Computed values

Within CCSD(T)//ωB97X-D3(BJ), the gas-phase EI fragmentation pathway RuFCl + e⁻ → RuCl + F⁺ + 2e⁻ (remark: not checked against measurements) is found to have a thermochemical threshold at 0 K of 22.32 eV.
the gas-phase dissociative electron attachment e⁻ + Te(vinyl) → Te⁻ + C2H3 was studied in r2SCAN-D4//ωB97X-D3(BJ) (remark: not checked against measurements), where its thermochemical threshold at 0 K equals 0.64 eV.
the gas-phase dissociative ionization e⁻ + BH(OtBu) → BH + OtBu⁺ (rearranged) + 2 e⁻ was studied in PBE0-D3(BJ)//ωB97X-D3(BJ) (remark: not checked against measurements), where its thermochemical threshold at 0 K equals 11.27 eV.
the gas-phase EI fragmentation pathway TiClBr3 + e⁻ → TiBr3 + Cl⁺ + 2e⁻ was studied in r2SCAN-D4//ωB97X-D3(BJ) (remark: not checked against measurements), where its thermochemical threshold at 0 K equals 17.19 eV.
the gas-phase dissociative electron attachment e⁻ + AsH(NMe2) → As(NMe2)⁻ + H was studied in CCSD(T)//ωB97X-D3(BJ) (remark: not checked against measurements), where its thermochemical threshold at 0 K equals 2.05 eV.
the gas-phase dissociative electron attachment e⁻ + InMe2(vinyl) → InMe(vinyl) + CH3⁻ was studied in PBE0-D3(BJ)//ωB97X-D3(BJ) (remark: not checked against measurements), where its thermochemical threshold at 0 K equals 2.70 eV.
the gas-phase dissociative ionization e⁻ + SnFI → SnF⁺ + I + 2 e⁻ was studied in B2GP-PLYP-D3(BJ)//ωB97X-D3(BJ) (remark: not checked against measurements), where its thermochemical threshold at 0 K equals 10.07 eV.
electron-impact ion-pair formation from gas-phase Zr(SH)4 yielding Zr(SH)3⁺ and SH⁻ was studied in r2SCAN-D4//ωB97X-D3(BJ) (remark: not checked against measurements), where its thermochemical threshold at 0 K equals 8.51 eV.
the gas-phase dissociative electron attachment e⁻ + IrCp(CO)(PF3) → IrCp(CO) + PF3⁻ was studied in ωB97M-V//ωB97X-D3(BJ) (remark: not checked against measurements; a ground state's spin is unsure), where its thermochemical threshold at 0 K equals 3.28 eV.
the gas-phase dissociative electron attachment e⁻ + GeMe3(SiMe3) → GeMe3⁻ + SiMe3 was studied in PBE0-D3(BJ)//ωB97X-D3(BJ) (remark: not checked against measurements), where its thermochemical threshold at 0 K equals 2.06 eV.
the gas-phase dissociative electron attachment e⁻ + CF4 → CF3⁻ + F was studied in r2SCAN-D4//ωB97X-D3(BJ) (remark: not checked against measurements), where its thermochemical threshold at 0 K equals 3.89 eV.
Within B2GP-PLYP-D3(BJ)//ωB97X-D3(BJ), electron-impact cracking of CHClBr gas to CClBr⁺ + H + 2e⁻ (remark: not checked against measurements) is found to have a thermochemical threshold at 0 K of 12.54 eV.
electron-impact cracking of CaBr2 gas to CaBr⁺ + Br + 2e⁻ was studied in ωB97M-V//ωB97X-D3(BJ) (remark: not checked against measurements), where its thermochemical threshold at 0 K equals 10.27 eV.
the gas-phase dissociative ionization e⁻ + Cu(NEtMe) → Cu + NEtMe⁺ (rearranged) + 2 e⁻ was studied in B2GP-PLYP-D3(BJ)//ωB97X-D3(BJ) (remark: not checked against measurements), where its thermochemical threshold at 0 K equals 7.13 eV.
the gas-phase ion-pair formation e⁻ + Al(OMe) → Al⁺ + OCH3⁻ + e⁻ was studied in r2SCAN-D4//ωB97X-D3(BJ) (remark: not checked against measurements), where its thermochemical threshold at 0 K equals 9.58 eV.
the gas-phase DEA channel ZnCl(NH2) + e⁻ → ZnCl + NH2⁻ was studied in ωB97M-V//ωB97X-D3(BJ) (remark: not checked against measurements), where its thermochemical threshold at 0 K equals 2.84 eV.
Within r2SCAN-D4//ωB97X-D3(BJ), the electron-induced dipolar dissociation of gaseous GeFCl into Cl⁻ and GeF⁺ (remark: not checked against measurements) is found to have a thermochemical threshold at 0 K of 8.35 eV.
the gas-phase dissociative ionization e⁻ + GaMe2(SiMe3) → GaMe2 + SiMe3⁺ + 2 e⁻ was studied in PBE0-D3(BJ)//ωB97X-D3(BJ) (remark: not checked against measurements), where its thermochemical threshold at 0 K equals 9.08 eV.
Within PBE0-D3(BJ)//ωB97X-D3(BJ), the electron-induced dipolar dissociation of gaseous AlF(OH)2 into F⁻ and Al(OH)2⁺ (remark: not checked against measurements; a structure keeps a stray imaginary mode) is found to have a thermochemical threshold at 0 K of 10.64 eV.
Within ωB97M-V//ωB97X-D3(BJ), the gas-phase EI fragmentation pathway SiBr2I + e⁻ → SiBr2 + I⁺ + 2e⁻ (remark: not checked against measurements) is found to have a thermochemical threshold at 0 K of 11.57 eV.
the gas-phase dissociative ionization e⁻ + RhCp(CO)(PH3) → RhCp(PH3)⁺ + CO + 2 e⁻ was studied in r2SCAN-D4//ωB97X-D3(BJ) (remark: not checked against measurements), where its thermochemical threshold at 0 K equals 8.83 eV.
Within B2GP-PLYP-D3(BJ)//ωB97X-D3(BJ), the gas-phase ion-pair formation e⁻ + TaCl4(OMe) → TaCl3(OMe)⁺ + Cl⁻ + e⁻ (remark: not checked against measurements) is found to have a thermochemical threshold at 0 K of 6.78 eV.
Within ωB97M-V//ωB97X-D3(BJ), CF3CF2CFCF2CF2CF3⁻ formation by electron attachment to gas-phase C6F14 with loss of a neutral fluorine atom (parent molecule: perfluorohexane) (remark: not checked against measurements) is found to have a thermochemical threshold at 0 K of 1.96 eV.
the electron-induced dipolar dissociation of gaseous HfF2(OH)2 into F⁻ and HfF(OH)2⁺ was studied in B2GP-PLYP-D3(BJ)//ωB97X-D3(BJ) (remark: not checked against measurements), where its thermochemical threshold at 0 K equals 10.48 eV.